Calculated properties

| formula | system | method | remark | ¹¹⁵In C_Q [MHz] | asymmetry ηQ of the quadrupole coupling tensor |
|---|---|---|---|---|---|
| a-InGaZnO₄ (cooling rate 270 K/ps) | In atom (bonded to 5 O; 3.75 Å from the defect) at an O vacancy with one H 4.6 Å away (charge +1; as H on metal; the missing O was bonded to 1 In and 3 Zn; the metals nearest to the vacant site are Zn at 1.9 Å, Zn at 2.3 Å, In at 2.6 Å, Zn at 2.9 Å and Ga at 3.2 Å) | r2SCAN | such values missed their lab check, which had only other elements; a learned potential made the glass; includes a lasting rearrangement of the glass | -193 | 0.66 |